1. orthorhombic ordered Sr$_{2}$Si$_{0.5}$Ge$_{0.5}$O$_{4}$ in F222, No. 22, +0.75% shear strain between [100] and [001]: PBEsol lowest zone-center optical phonon frequency (negative if imaginary) 69.90 cm^-1